Calculated properties

Calculations on a Ga atom (bonded to 4 O at 1.80 to 1.91 Å) in amorphous InGaZnO4 (cooled at 270 K/ps) (defect-free, quenched sample 4) with r2SCAN with semicore states (remark: such values missed their lab check; a learned potential made the glass) yield a quadrupole coupling C_Q of ⁷¹Ga of 23.5 MHz. With r2SCAN, we obtain for a Ga atom (bonded to 5 O; 2.84 Å from the defect) at interstitial H (charge -1; as a hydroxyl; nearest metals In at 2.4 Å, In at 2.5 Å, In at 2.6 Å, Ga at 2.8 Å and In at 3.1 Å) in amorphous ternary oxide containing indium and gallium in a mole ratio of 2 to 1 (remark: such values missed their lab check; a learned potential made the glass; the structure isn't a minimum in HSE06; it may ionize in a larger cell; metals trap two of the electrons, and in HSE06 such forms are almost never as stable as charge +1) a quadrupole coupling C_Q of ⁷¹Ga of 8.0 MHz and a field-gradient asymmetry η of 0.72. Calculations on a Ga atom (bonded to 5 O; to 4 O without the defect; 3.86 Å from the defect) at interstitial H (charge +1; as a hydroxyl; nearest metals Ga at 2.3 Å, Zn at 2.5 Å, Ga at 2.5 Å, Ga at 2.5 Å and Zn at 2.8 Å) in amorphous indium gallium zinc oxide with an atomic ratio of In:Ga:Zn = 1:4:1 with LAK on r2SCAN geometries (remark: such values missed their lab check; a learned potential made the glass) yield a quadrupole coupling C_Q of ⁷¹Ga of 10.6 MHz. Calculations on a Ga atom (bonded to 4 O; 2.84 Å from the defect) at interstitial H (charge -1; as H on metal; nearest metals Zn at 1.7 Å, Zn at 1.7 Å, Ga at 2.8 Å, Ga at 3.0 Å and Ga at 3.4 Å) in amorphous indium gallium zinc oxide with an atomic ratio of In:Ga:Zn = 1:3:2 with r2SCAN (remark: such values missed their lab check; a learned potential made the glass; usually not the lowest form at this charge) yield a quadrupole coupling C_Q of ⁷¹Ga of -17.0 MHz and a field-gradient asymmetry η of 0.18. With HSE06 on r2SCAN geometries, we obtain for a Ga atom (bonded to 4 O; 3.13 Å from the defect) at interstitial H (charge -1; as H on metal; nearest metals Zn at 1.6 Å, Zn at 1.9 Å, Ga at 2.2 Å, Ga at 3.0 Å and Ga at 3.1 Å) in amorphous ternary oxide containing gallium and zinc in a mole ratio of 1 to 1 (remark: such values missed their lab check; a learned potential made the glass; usually not the lowest form at this charge) a quadrupole coupling C_Q of ⁷¹Ga of -15.7 MHz. Calculations on a Ga atom (bonded to 5 O; 3.78 Å from the defect) at interstitial H (charge +1; as a hydroxyl; nearest metals In at 2.5 Å, In at 2.7 Å, In at 2.7 Å, In at 2.9 Å and In at 3.0 Å) in amorphous ternary oxide containing indium and gallium in a mole ratio of 3 to 1 with LAK on r2SCAN geometries (remark: such values missed their lab check; a learned potential made the glass; includes a lasting rearrangement of the glass) yield a quadrupole coupling C_Q of ⁷¹Ga of 8.7 MHz. Calculations on a Ga atom (neighbours O at 1.82, 1.86 and 1.96 Å; H at 1.61 Å; nearest metal Ga at 2.86 Å; 1.61 Å from the defect) at interstitial H (charge -1; as H on metal; nearest metals Ga at 1.6 Å, Ga at 2.0 Å, Ga at 2.8 Å, In at 3.2 Å and In at 3.2 Å) in amorphous ternary oxide containing indium and gallium in a mole ratio of 1 to 1 with HSE06 on r2SCAN geometries (remark: such values missed their lab check; a learned potential made the glass; usually not the lowest form at this charge) yield a quadrupole coupling C_Q of ⁷¹Ga of 25.5 MHz and a field-gradient asymmetry η of 0.76. With HSE06 on r2SCAN geometries, we obtain for a Ga atom (neighbours O at 1.82, 1.84, 2.05 and 2.07 Å; H at 1.68 Å; nearest metal Ga at 2.97 Å; 1.68 Å from the defect) at an O vacancy holding one H (charge -1; as H on metal; the missing O was bonded to 3 Ga; nearest metals Ga at 1.8 Å, Ga at 1.9 Å, Ga at 2.2 Å, Ga at 3.3 Å and Ga at 3.9 Å) in amorphous ternary oxide containing indium and gallium in a mole ratio of 1 to 5 (remark: such values missed their lab check; a learned potential made the glass; metals trap two of the electrons, and in HSE06 such forms are almost never as stable as charge +1) a quadrupole coupling C_Q of ⁷¹Ga of -17.7 MHz and a field-gradient asymmetry η of 0.56. With r2SCAN, we obtain for a Ga atom (bonded to 4 O; 3.73 Å from the defect) at interstitial H (charge +1; as a hydroxyl; nearest metals Ga at 2.4 Å, In at 2.5 Å, Ga at 2.5 Å, Zn at 2.6 Å and Ga at 2.9 Å) in amorphous indium gallium zinc oxide with an atomic ratio of In:Ga:Zn = 2:2:1 (remark: such values missed their lab check; a learned potential made the glass) a quadrupole coupling C_Q of ⁷¹Ga of 17.9 MHz and a field-gradient asymmetry η of 0.67. With r2SCAN, we obtain for a Ga atom (bonded to 4 O; 3.66 Å from the defect) at an O vacancy (charge 0; the missing O was bonded to 2 Ga and 1 Zn; nearest metals Ga at 1.6 Å, Ga at 1.8 Å, Zn at 2.5 Å, Ga at 3.0 Å and Ga at 3.3 Å) in amorphous ternary oxide containing gallium and zinc in a mole ratio of 5 to 1 (remark: such values missed their lab check; a learned potential made the glass) a quadrupole coupling C_Q of ⁷¹Ga of 11.9 MHz and a field-gradient asymmetry η of 0.49. Calculations on a Ga atom (bonded to 4 O; 3.42 Å from the defect) at an O vacancy (charge +2; the missing O was bonded to 1 In, 1 Ga and 2 Zn; nearest metals Zn at 1.7 Å, Zn at 2.1 Å, Ga at 2.3 Å, In at 2.7 Å and Zn at 3.1 Å) in amorphous indium gallium zinc oxide with an atomic ratio of In:Ga:Zn = 1:1:4 with HSE06 on r2SCAN geometries (remark: such values missed their lab check; a learned potential made the glass; the sign means little, as η is near 1) yield a quadrupole coupling C_Q of ⁷¹Ga of -19.2 MHz. With HSE06 on r2SCAN geometries, we obtain for a Ga atom (bonded to 4 O; 3.89 Å from the defect) (the higher in coupling of 2 such) at an O vacancy holding two H (charge 0; as two H on metals; the missing O was bonded to 4 In; nearest metals In at 1.9 Å, In at 2.2 Å, In at 2.4 Å, In at 2.4 Å and Ga at 3.4 Å) in amorphous indium gallium zinc oxide with an atomic ratio of In:Ga:Zn = 3:1:2 (remark: such values missed their lab check; a learned potential made the glass) a quadrupole coupling C_Q of ⁷¹Ga of 21.9 MHz. Calculations on a Ga atom (bonded to 5 O; 2.41 Å from the defect) at interstitial H (charge -1; as a hydroxyl; nearest metals Ga at 2.4 Å, Ga at 2.4 Å, Ga at 2.8 Å, Ga at 3.0 Å and Ga at 3.3 Å) in Ga₂O₃ (amorphous) with r2SCAN (remark: such values missed their lab check; a learned potential made the glass; metals trap two of the electrons, and in HSE06 such forms are almost never as stable as charge +1; includes a lasting rearrangement of the glass) yield a quadrupole coupling C_Q of ⁷¹Ga of 20.1 MHz and a field-gradient asymmetry η of 0.45. With r2SCAN, we obtain for a Ga atom (bonded to 4 O; 3.99 Å from the defect) at an O vacancy (charge +2; the missing O was bonded to 1 Ga and 3 Zn; nearest metals Ga at 2.1 Å, Zn at 2.4 Å, Zn at 2.4 Å, Zn at 2.6 Å and Zn at 2.9 Å) in amorphous indium gallium zinc oxide with an atomic ratio of In:Ga:Zn = 1:3:6 (remark: such values missed their lab check; a learned potential made the glass; includes a lasting rearrangement of the glass) a quadrupole coupling C_Q of ⁷¹Ga of 21.9 MHz and a field-gradient asymmetry η of 0.20. With r2SCAN, we obtain for a Ga atom (bonded to 4 O; 3.69 Å from the defect) at an O vacancy holding one H (charge +1; as H on metal; the missing O was bonded to 1 In, 1 Ga and 1 Zn; nearest metals Ga at 1.7 Å, Zn at 1.9 Å, In at 2.9 Å, Zn at 3.5 Å and Ga at 3.5 Å) in amorphous In-Ga-Zn oxide (In:Ga:Zn = 1:2:1) (remark: such values missed their lab check; a learned potential made the glass; includes a lasting rearrangement of the glass) a quadrupole coupling C_Q of ⁷¹Ga of 22.0 MHz and a field-gradient asymmetry η of 0.35. With r2SCAN, we obtain for a Ga atom (bonded to 4 O; 2.52 Å from the defect) at an O vacancy holding one H (charge +1; as H on metal; the missing O was bonded to 2 In, 1 Ga and 1 Zn; nearest metals In at 2.1 Å, Zn at 2.2 Å, In at 2.2 Å, Ga at 2.5 Å and Zn at 3.0 Å) in amorphous indium gallium zinc oxide with an atomic ratio of In:Ga:Zn = 2:1:1 (remark: such values missed their lab check; a learned potential made the glass) a quadrupole coupling C_Q of ⁷¹Ga of 19.3 MHz and a field-gradient asymmetry η of 0.51.